Computed values

β-Ga2O3 (space group C2/m, no. 12), iron–hydrogen defect pair (Fe_Ga–H_i), charge +1, spin 5/2, on the Ga site with 6 O at a mean 2.00 Å, about Cs symmetry, nucleus: Ga with 4 O at 1.83 to 1.85 Å, 3.31 Å from the atom with the most spin, mean of 2 alike / r2SCAN on HSE06 geometries (remark: the isotropic part lacks core polarization; in a test radical the isotropic part was over 25% off the all-electron value) / isotropic hf interaction constant a of ⁶⁹Ga 7.35 MHz / dipolar hyperfine coupling T(⁶⁹Ga) (A∥ = A_iso + 2T) 0.90 MHz
free pair of neutral barium and lanthanum atoms, most stable electronic state found, E = 0 for the dissociated atoms / scalar-relativistic LDA (remark: not checked against measurements) / interaction energy at a separation of 0.8 Å 783.2 eV / interaction energy at a separation of 0.9 Å 500.2 eV / interaction energy at a separation of 1 Å 331.9 eV / interaction energy at a separation of 1.1 Å 228.7 eV / interaction energy at a separation of 1.2 Å 161.4 eV / interaction energy at a separation of 1.3 Å 114.8 eV
bare tungsten(110), reaction Ta(NMe2)5 → Ta(NMe2)4* + NMe2* (Ta(NMe2)5 = pentakis(dimethylamido)tantalum) at a full inhibitor layer of acetylacetone (enol) (bound by Hacac → C5H7O2* + ½ H2; 2.7 per nm²), less one molecule per cell,, lateral cell area 1.48 nm², under 10 Pa of gas / transition-state theory on rev-vdW-DF2//r2SCAN+rVV10 (remark: not checked against measurements; a product has no bond to the surface, and might desorb; the product can fall back, so it assumes a further step that takes 1 s; with estimated vibrations) / log10 of the net rate per site in s⁻¹ at 150 °C, ignoring competing reactions -11.9 / log10 of the net rate per site in s⁻¹ at 250 °C, ignoring competing reactions -11.0 / log10 of the net rate per site in s⁻¹ at 350 °C, ignoring competing reactions -11.6
ZnS (space group F-43m, no. 216), (111) intrinsic stacking fault, 3% tensile strain normal to the plane, including the work done against the constant normal stress / LDA on r2SCAN geometries / electron potential-energy step across the fault, towards the cation face 0.004 eV
gaseous CrOF⁻, quintet, anion of: fluorooxochromium / ωB97X-D3(BJ) / ZPE correction 0.098 eV
tetragonal (P42/nmc) Hf0.5Zr0.5O2 co-doped with 12.5 at.% La and 6.25 at.% W (cation basis), unstressed, disorder represented by a single Hf13Zr13La4W2O64 quasirandom cell / r²SCAN (remark: not checked against measurements; the tetragonal cell is distorted, and is tetragonal only on average) / calculated VBM–CBM gap (counting any defect levels) 3.40 eV
Ge in place of Zr at the 180° domain wall on (010) in polar orthorhombic (Pca21) ZrO2, with the tetragonal pattern reversed and the polar layers in register, which is locally Pbca, charge 0, defect at (0, 0, 0) of the non-polar parent's cell, one defect per 54 Å² of wall, wall moving with oxygen crossing the cation plane / PBEsol on r2SCAN+rVV10 geometries (remark: not checked against measurements) / barrier to the wall stepping through the defect in the more favourable direction 0.460 eV / barrier to the wall stepping through the defect in the less favorable direction 0.793 eV / maximum cumulative energy rise as the domain wall passes the defect, easier direction 1.020 eV / overall DW propagation barrier across the defect site (harder direction) 1.020 eV / domain-wall motion barrier without the defect, for the same wall area 0.650 eV
slab model of the tetragonal HfO2 (100) surface (P42/nmc, free-standing, 8 cation layers), Miller indices refer to a 3.6 × 3.6 × 5.2 Å cell, 1×2 supercell, clean surfaces / r2SCAN+rVV10 (remark: not checked against measurements; it may have no barrier to the lower form; only metastable) / bond length averaged over cation layer 1 counting inward from the surface with the higher vacuum level E_vac 2.123 Å / bond length averaged over cation layer 2 counting inward from the surface with the higher vacuum level E_vac 2.123 Å / bond length averaged over cation layer 3 counting inward from the surface with the higher vacuum level E_vac 2.163 Å / bond length averaged over cation layer 4 counting inward from the surface with the higher vacuum level E_vac 2.142 Å / bond length averaged over cation layer 5 counting inward from the surface with the higher vacuum level E_vac 2.150 Å / bond length averaged over cation layer 6 counting inward from the surface with the higher vacuum level E_vac 2.132 Å
the gas-phase dissociation PH2(CF3)⁺ → PH(CF3)⁺ (rearranged) + H / ωB97M-V//ωB97X-D3(BJ) (remark: not checked against measurements) / energy of dissociation at 0 K 1.49 eV
single Cu adatom on the Co(0001) surface whose outermost layer is one-quarter Sb / RPBE (remark: not checked against measurements; the added element's arrangement is assumed) / lowest-barrier direction's hop activation energy 0.301 eV / energy barrier for the exchange mechanism with a surface atom 0.793 eV
alpha-Al2O3, sulfur replacing oxygen, spin magnetic moments of 0 and 1 μB in charge states +2 and +1, respectively / DD-r2SCAN (remark: one charge is never the lowest (negative U); a lower electronic state was found; such values missed their lab check) / Franck–Condon relaxation energy in charge state +2 after a vertical transition from charge state +1 2.74 eV / Franck–Condon relaxation energy in charge state +1 after a vertical transition from charge state +2 3.66 eV
3C-SiC (space group F-43m, no. 216), zirconium replacing carbon, neutral charge state, relaxed off-site Zr, interstitial-vacancy-like configuration / HSE06 (partly with r2SCAN force constants) + T-matrix and Boltzmann transport (remark: the same calculation in r2SCAN missed its lab check; may not be converged in the phonon mesh; rough, as it's largely extrapolated to long waves; from a small supercell, whose images affect the defect strongly) / phonon heat conductivity for 1 × 10²¹ defects per cubic centimeter at room temperature 51.0 W/mK
bare Cu(111), reaction Zr(NMe2)4 → C8H23N4Zr* + H* (by C-H scission; Zr(NMe2)4 = tetrakis(dimethylamido)zirconium), 0.88 nm² cell, gas at 10 Pa / transition-state theory on rev-vdW-DF2//r2SCAN+rVV10 (remark: this method missed its lab check on sticking probabilities; crowded by its periodic images; with estimated vibrations) / Arrhenius activation energy referenced to the adsorbed state at 250 °C 0.61 eV / log10 of the rate constant from the adsorbed state in s⁻¹ at 250 °C 8.3 / log10 of the reverse rate constant in s⁻¹ at 250 °C 11.6 / log10 of the probability of reaction per gas-surface collision at 250 °C -1.1
gaseous CuH(hfac), name: (hexafluoroacetylacetonato)hydridocopper / ωB97M-V//ωB97X-D3(BJ) / energy change on relaxation and rearrangement of the cation after vertical ionization -3.02 eV / anion energy change on optimisation from the neutral molecule's geometry -0.44 eV
Ruddlesden-Popper Sr3Ti2O7 with 1 La for Sr and 1 Al for Ti in 2 formula units, lowest arrangement found, stress-free, space group Amm2 / r2SCAN+rVV10 (remark: not checked against measurements) / calculated VBM–CBM gap 2.39 eV
gaseous CuCl(PF3), name: chloro(trifluorophosphine)copper / ωB97M-V//ωB97X-D3(BJ) (remark: not checked against measurements; the double hybrid and the other functionals disagree) / adiabatic ionisation energy 9.91 eV
Cl-loss channel forming TiCl2(NH3)⁻ in DEA to gaseous TiCl3(NH3) / CCSD(T)//ωB97X-D3(BJ) (remark: not checked against measurements; some of this molecule's thresholds have a large triples correction; a ground state's spin is unsure) / reaction threshold energy from thermochemistry at 0 K 4.08 eV
amorphous SiO2 with 4.1×10¹⁴ OH/cm², reaction C5H15N2OSi* + H* → C5H16N2OSi at a full inhibitor layer of tris(dimethylamino)(methyl)silane (bound by SiMe(NMe2)3 + H* → SiC5H15N2* + C2H7N; 1.4 per nm²), surface cell area 1.45 nm² / transition-state theory on rev-vdW-DF2//r2SCAN+rVV10 (remark: r2SCAN+rVV10 missed its lab check on layers' densities and losses; no saddle was found; one patch of a glass that a learned potential made; the slab has a lower form; with estimated vibrations) / log10 of the net rate per site in s⁻¹ at 150 °C, ignoring competing reactions -36.4 / log10 of the net rate per site in s⁻¹ at 250 °C, ignoring competing reactions -25.6 / log10 of the net rate per site in s⁻¹ at 350 °C, ignoring competing reactions -18.3 / log10 of the net rate per site in s⁻¹ at 450 °C, ignoring competing reactions -13.1
Ir(C2H4)(CO)3 adsorbed on Ir(111) / optB88-vdW//rev-vdW-DF2 (remark: the same calculation in rev-vdW-DF2 missed its lab check; a ligand is bound by another atom than usual; some starts fell apart, so it may be short-lived) / energy of formation from Ir(s), CH4(g), H2O(g) and H2(g) 4.49 eV
amorphous Si4O5N2, reaction Si-N + NH3 → Si-NH2 + H-N of one molecule with one Si-N bond, lowest found in a search over such bonds / rev-vdW-DF2 on r2SCAN+rVV10 geometries (remark: the same calculation in r2SCAN+rVV10 missed its lab check on reaction energies; a learned potential made the glass) / ΔE_rxn (vs. free molecule + empty glass, negative = favourable) -1.43 eV
the gas-phase reaction MgCp(NCO) → MgCp + NCO / a collision-limit estimate on ωB97M(2)//PBE0-D3(BJ) (remark: not checked against measurements) / maximum possible log10 k∞ at 200 °C, k∞ in s⁻¹ -33.1 / maximum possible log10 k∞ at 300 °C, k∞ in s⁻¹ -24.1 / maximum possible log10 k∞ at 400 °C, k∞ in s⁻¹ -17.8
gaseous Ir(EtCp)(cod)⁻, doublet, anion of: (1,5-cyclooctadiene)(ethylcyclopentadienyl)iridium / ωB97X-D3(BJ) (remark: the ion is at best metastable) / Ir partial atomic charge (Hirshfeld) 0.18 e / EtCp ligand charge (Hirshfeld) -0.55 e / Hirshfeld charge on the 1,5-cyclooctadiene ligand -0.63 e / Hirshfeld ρ_s(Ir) 0.57 / Hirshfeld spin population on the ethylcyclopentadienyl ligand 0.26 / Hirshfeld spin population on the 1,5-cyclooctadiene ligand 0.17
gas-phase reaction Ir(allyl)(C2H4)2 + NH3 → Ir(NH2)(C2H4)2 + propene / transition-state theory on ωB97M(2)//PBE0-D3(BJ) (remark: not checked against measurements; the saddle lies below the separated products; the barrier from the reactants' complex may be much higher) / common logarithm of the pseudo-unimolecular rate constant in s⁻¹ at 200 °C with the co-reactant at 100 Pa -11.4 / common logarithm of the pseudo-unimolecular rate constant in s⁻¹ at 300 °C with the co-reactant at 100 Pa -9.2 / common logarithm of the pseudo-unimolecular rate constant in s⁻¹ at 400 °C with the co-reactant at 100 Pa -7.5
phosphosilicate glass with one P to eight Si (modelled as Si32P4O74), reaction P-O + NH3 → P-NH2 + H-O of one molecule with one P-O bond, at one 1.59 Å bond picked for a low transition state, with the attacked P bonded to 4 O, and the leaving O to 2 P at an angle of 132° to the bond / rev-vdW-DF2 on r2SCAN+rVV10 geometries (remark: the same calculation in r2SCAN+rVV10 missed its lab check on reaction energies; the glass is a bond-switching model) / ΔE_rxn (vs. free molecule + empty glass, negative = favourable) 0.00 eV
product complex for the gas-phase ligand-exchange reaction Ga(C2H5)3 + AlH3 → GaH(C2H5)2 + AlH2(C2H5), S = 0 / r2SCAN-D4//ωB97X-D3(BJ) (remark: not checked against measurements) / H_rel (298 K, separated reactants as zero) -146.7 kJ mol⁻¹
Si, substitutional technetium atom, charge 0, spin 1/2, about D2d symmetry, nucleus: Tc with 4 Si at 2.37 Å, part of the defect and with the most spin / PBEsol on HSE06 geometries (remark: another electronic state than HSE06's; not a gapped ground state in this method) / Voronoi atomic spin population ρ 0.019 electrons
cubic SrTiO3 (space group Pm-3m), interstitial Ni / HSE06 (remark: a lower state may be missing; this method missed its lab check on levels) / emission bandwidth at room temperature for hole capture by a center of charge +1 0.79 eV
SiClF3 on the Si-terminated IrSi(011) surface (axes b < a < c) / rev-vdW-DF2 (remark: this method missed its lab check on binding energies) / adsorption free energy in the harmonic approximation at 200 °C and 10 Pa 0.85 eV / adsorption free energy in the harmonic approximation at 300 °C and 10 Pa 1.08 eV / adsorption free energy in the harmonic approximation at 400 °C and 10 Pa 1.30 eV
2H-WS2 (P63/mmc) with V on 2% of the W sites (3.7×10²⁰ cm⁻³), bulk layered crystal, periodic array of neutral dopants, at the undoped r2SCAN+rVV10 lattice, no spin-orbit coupling / LAK on r2SCAN+rVV10 geometries (remark: the same calculation in HSE06 missed its lab check) / calculated Δ(E_C − E_V) of the pristine host with the same density p of jellium-compensated holes 0.002 eV / optical mass of the pristine host at the same hole density with compensating jellium 0.693 mₑ / unscreened plasma energy of the pristine host with as many holes and a uniform compensating background charge 0.856 eV
gaseous AsH2(NHMe), name: (methylamino)arsine / ωB97M-V//ωB97X-D3(BJ) / energy of the relaxed cation relative to the cation at the neutral geometry -0.87 eV
F adlayer on the Pt(111) surface, supercell area of 1.29 nm² / r2SCAN+rVV10//rev-vdW-DF2 / average formation energy per adsorbate with respect to F2 gas, 14.8 adsorbates/nm² -1.93 eV / average formation energy per adsorbate with respect to F2 gas, 17.1 adsorbates/nm² -1.66 eV / average formation energy per adsorbate with respect to F2 gas, 17.9 adsorbates/nm² -1.57 eV
interstitial O in amorphous InGaZnO4 of low density (4.75 g/cm³), charge 0, as a peroxide ion, with O bonded to Ga at 1.90 Å, In at 2.28 Å, and O bonded to Zn at 2.15 Å, In at 2.25 Å, In at 2.26 Å / r²SCAN (remark: a learned potential made the glass) / bond length d(O-O) 1.505 Å / highest harmonic frequency from a partial Hessian of the defect atoms only 866 cm⁻¹ / mean QTAIM charge of those O atoms -0.73 e